First-principles data

## SiN2 (Pa-3), Ru substituting for Si, 12.5% Ru
LAK results
total magnetization of the cell: 2 Bohr magnetons
maximum atom-resolved spin moment: 1.439 Bohr magnetons